Relaxed structures from a DFT study of Mg on Ti's site next to interstitial H in SrTiO3 (I4/mcm)

They can include metastable forms, forms that only their symmetry keeps from distorting, and reference structures, such as a clean host or a free molecule. Many lattices were held, and may come from another functional. Learned potentials proposed many of the starting structures, and made any amorphous part.

A supercell with the defect (1 H, 1 Mg, 42 O, 14 Sr and 13 Ti atoms, charge -1), relaxed in r2SCAN:
71
Lattice="2.7589 8.2767 3.9129 -8.2767 2.7589 3.9128 0.0001 -5.5178 7.8257" pbc="T T T"
Mg 0.02 0.023 0.137
Sr -0.009 2.752 1.938
O -0.205 -0.17 2.082
O 1.353 6.87 3.593
O -4.142 1.356 3.788
Ti 0.054 5.572 3.825
Ti 0.015 -0.012 3.879
Ti -2.716 2.778 3.877
O -4.134 4.136 3.949
O 1.378 4.127 3.933
O -1.399 1.367 4.013
O -1.397 4.108 4.137
O -1.386 -1.413 4.19
Sr -5.513 2.742 5.846
Sr -0.013 2.78 5.831
Sr -2.73 5.531 5.829
Sr -0.025 8.304 5.841
Sr -0.014 -2.78 5.876
Sr -2.761 -0.001 5.852
O -5.402 0.062 5.924
O 0.143 0.137 5.949
O -2.926 2.633 5.919
O -5.358 5.626 5.919
O 0.153 5.657 5.891
O -2.885 8.145 5.903
O -1.419 -1.36 7.661
O -6.919 4.13 7.665
O -1.412 4.131 7.671
Ti -2.722 -2.796 7.779
Ti -5.485 -0.016 7.798
Ti 0.02 0.009 7.804
Ti -2.755 2.765 7.771
Ti -5.496 5.511 7.765
Ti 0.01 5.572 7.778
O -1.367 6.873 7.844
Ti -2.787 8.327 7.792
O -1.433 -4.09 7.87
O -4.19 -1.389 7.916
O -6.91 1.37 7.888
O -1.394 1.393 7.877
O -4.175 4.107 7.896
O 1.345 4.107 7.862
O -4.103 9.595 7.906
O -4.157 1.354 8.02
O -4.143 6.851 8.041
O 1.366 1.381 8.13
Sr -0.124 2.812 9.745
Sr -5.499 8.29 9.747
Sr -5.519 -2.785 9.768
O -2.658 -2.658 9.835
O -0.211 -0.19 9.814
O -5.671 -0.12 9.827
Sr -2.772 -0.011 9.766
Sr -5.508 2.716 9.762
O -2.672 2.867 9.815
O -5.694 5.362 9.808
O -0.178 5.391 9.814
Sr -2.746 5.526 9.759
H 2.22 2.219 10.035
O -4.14 1.385 11.612
Ti -5.539 5.525 11.624
O -4.191 6.878 11.612
Ti -5.552 -0.073 11.7
Ti -2.784 2.754 11.699
O -6.906 1.391 11.817
O -1.387 1.372 11.774
O -4.17 4.128 11.763
O -1.416 4.132 11.931
O -6.85 -1.332 11.998
Sr -5.469 2.643 13.649
O -5.38 5.639 13.72

A supercell with the defect (1 H, 1 Mg, 42 O, 14 Sr and 13 Ti atoms, charge -1), relaxed in HSE06:
71
Lattice="2.7589 8.2767 3.9129 -8.2767 2.7589 3.9128 0.0001 -5.5178 7.8257" pbc="T T T"
Mg 0.023 0.026 0.141
Sr -0.001 2.755 1.932
O -0.184 -0.177 2.092
O 1.336 6.872 3.601
O -4.148 1.354 3.801
Ti 0.055 5.575 3.814
Ti 0.029 -0.006 3.877
Ti -2.705 2.778 3.872
O -1.409 1.362 3.99
O -4.13 4.142 3.969
O 1.384 4.135 3.952
O -1.398 4.095 4.132
O -1.388 -1.42 4.178
Sr -2.752 0.002 5.847
Sr -5.501 2.748 5.844
Sr -0.004 2.784 5.826
Sr -2.726 5.534 5.823
Sr -0.022 8.311 5.835
Sr -0.009 -2.774 5.872
O -5.419 0.068 5.932
O -2.906 2.623 5.928
O -5.383 5.629 5.928
O 0.132 5.665 5.899
O -2.862 8.137 5.91
O 0.11 0.135 5.955
O -1.433 -1.356 7.678
O -6.935 4.136 7.684
O -1.423 4.129 7.684
Ti -2.718 -2.791 7.772
Ti -5.474 -0.009 7.794
Ti 0.028 0.011 7.801
Ti -2.746 2.769 7.765
O 1.335 4.098 7.84
Ti -5.487 5.519 7.765
Ti 0.019 5.583 7.77
Ti -2.776 8.333 7.786
O -1.439 -4.075 7.892
O -4.206 -1.394 7.904
O -6.908 1.378 7.908
O -1.399 1.397 7.9
O -4.191 4.094 7.874
O -1.364 6.867 7.868
O -4.099 9.577 7.888
O -4.16 1.345 8.016
O -4.14 6.836 8.034
O 1.361 1.371 8.115
Sr -0.131 2.817 9.733
Sr -5.494 8.289 9.741
Sr -5.516 -2.785 9.76
O -2.683 -2.655 9.845
O -0.195 -0.197 9.819
O -5.655 -0.122 9.833
Sr -2.766 -0.008 9.76
Sr -5.504 2.717 9.759
O -2.693 2.868 9.822
O -5.675 5.357 9.815
O -0.158 5.386 9.821
Sr -2.737 5.53 9.755
H 2.207 2.218 10.034
O -4.144 1.39 11.632
Ti -5.533 5.533 11.621
O -4.207 6.881 11.62
Ti -5.543 -0.078 11.695
Ti -2.782 2.758 11.694
O -6.92 1.386 11.802
O -1.395 1.362 11.756
O -4.166 4.129 11.78
O -1.417 4.124 11.92
O -6.835 -1.331 11.987
Sr -5.463 2.642 13.64
O -5.404 5.641 13.715

A supercell with the defect (1 H, 1 Mg, 42 O, 14 Sr and 13 Ti atoms, charge -1), relaxed in PBEsol:
71
Lattice="2.7589 8.2767 3.9129 -8.2767 2.7589 3.9128 0.0001 -5.5178 7.8257" pbc="T T T"
Mg 0.021 0.024 0.143
Sr -0.006 2.759 1.933
O -0.24 -0.205 2.09
O 1.353 6.871 3.536
O -4.143 1.354 3.762
Ti 0.058 5.574 3.811
Ti 0.02 -0.007 3.877
Ti -2.71 2.784 3.871
O 1.377 4.129 3.943
O -1.4 1.364 4.024
O -4.133 4.135 3.961
O -1.389 -1.417 4.225
O -1.395 4.106 4.166
Sr -2.757 0.004 5.843
Sr -5.503 2.746 5.84
Sr -0.006 2.784 5.822
Sr -2.724 5.538 5.817
Sr -0.032 8.315 5.836
Sr -0.012 -2.779 5.869
O -5.381 0.076 5.93
O -2.949 2.607 5.921
O -5.336 5.647 5.924
O 0.172 5.683 5.89
O -2.904 8.121 5.907
O 0.157 0.154 5.952
O -1.425 -1.361 7.634
O -6.924 4.128 7.634
O -1.415 4.13 7.643
Ti -2.718 -2.785 7.769
Ti -5.478 -0.008 7.794
Ti 0.03 0.018 7.801
Ti -2.748 2.771 7.762
Ti -5.487 5.517 7.763
Ti 0.021 5.58 7.769
Ti -2.78 8.327 7.784
O -1.439 -4.089 7.886
O -4.194 -1.396 7.93
O -6.912 1.366 7.9
O -1.397 1.391 7.89
O -4.18 4.101 7.903
O 1.338 4.105 7.863
O -1.37 6.872 7.854
O -4.103 9.59 7.921
O -4.16 1.35 8.052
O -4.144 6.848 8.076
O 1.359 1.378 8.159
Sr -0.125 2.819 9.731
Sr -5.49 8.284 9.745
Sr -5.518 -2.784 9.757
O -2.643 -2.64 9.839
O -0.237 -0.218 9.815
O -5.695 -0.146 9.831
Sr -2.771 -0.008 9.758
Sr -5.502 2.718 9.756
O -2.659 2.887 9.817
O -5.718 5.336 9.809
O -0.201 5.368 9.817
Sr -2.74 5.532 9.752
H 2.219 2.218 10.038
O -4.142 1.381 11.589
Ti -5.534 5.526 11.622
O -4.195 6.875 11.584
Ti -5.548 -0.072 11.696
Ti -2.776 2.761 11.69
O -6.908 1.391 11.826
O -1.385 1.371 11.776
O -4.177 4.122 11.771
O -6.846 -1.328 12.043
O -1.424 4.13 11.96
Sr -5.463 2.642 13.632
O -5.37 5.654 13.718

A supercell with the defect (1 H, 1 Mg, 42 O, 14 Sr and 13 Ti atoms, charge -1), relaxed in RPBE:
71
Lattice="2.7589 8.2767 3.9129 -8.2767 2.7589 3.9128 0.0001 -5.5178 7.8257" pbc="T T T"
Mg 0.016 0.02 0.138
Sr -0.01 2.754 1.941
O -0.242 -0.198 2.08
O 1.356 6.874 3.555
O -4.145 1.359 3.751
Ti 0.058 5.575 3.82
Ti 0.015 -0.011 3.875
Ti -2.712 2.782 3.875
O -4.133 4.135 3.946
O 1.38 4.128 3.935
O -1.4 1.363 4.023
O -1.384 -1.415 4.226
O -1.394 4.109 4.17
Sr -5.514 2.741 5.85
Sr -0.014 2.781 5.834
Sr -2.729 5.532 5.83
Sr -0.031 8.306 5.844
Sr -0.017 -2.777 5.879
Sr -2.762 0 5.854
O -5.373 0.085 5.923
O 0.171 0.159 5.948
O -2.955 2.609 5.918
O -5.327 5.646 5.918
O 0.179 5.68 5.889
O -2.911 8.119 5.903
O -1.419 -1.36 7.627
O -6.923 4.131 7.624
O -1.413 4.134 7.635
Ti -2.719 -2.795 7.774
Ti -5.481 -0.014 7.797
Ti 0.026 0.015 7.803
Ti -2.752 2.767 7.768
Ti -5.493 5.513 7.763
Ti 0.014 5.576 7.775
O -1.369 6.876 7.844
Ti -2.788 8.328 7.789
O -1.432 -4.097 7.866
O -4.19 -1.395 7.925
O -6.909 1.37 7.886
O -1.392 1.392 7.878
O -4.179 4.102 7.903
O 1.341 4.105 7.867
O -4.112 9.595 7.91
O -4.155 1.351 8.057
O -4.142 6.849 8.081
O 1.367 1.38 8.169
Sr -0.12 2.812 9.748
Sr -5.515 -2.787 9.771
O -2.63 -2.639 9.833
O -0.237 -0.213 9.814
O -5.706 -0.149 9.825
Sr -2.774 -0.01 9.77
Sr -5.507 2.715 9.765
O -2.651 2.89 9.814
O -5.726 5.332 9.805
O -0.205 5.371 9.812
Sr -2.746 5.526 9.763
Sr -5.498 8.286 9.75
H 2.239 2.237 10.011
O -4.142 1.38 11.575
Ti -5.537 5.526 11.618
O -4.193 6.879 11.567
Ti -5.556 -0.076 11.699
Ti -2.783 2.756 11.697
O -6.906 1.388 11.824
O -1.386 1.372 11.778
O -4.173 4.127 11.766
O -6.853 -1.337 12.04
O -1.418 4.131 11.965
Sr -5.471 2.646 13.65
O -5.351 5.666 13.721
